Simulation summary

[rev-vdW-DF2] reaction Pt(CH3)2(Cp)* → Pt(CH3)(Cp)* + CH3* on Pt(111): Pt-C distance in the transition state (breaking bond) = 2.15 Å, magnitude of the transition state's imaginary frequency (rigid slab) = 143 cm-1, net Bader charge on the adsorbate in the transition state = 0.23 e, zero-point correction to the forward barrier = -0.07 eV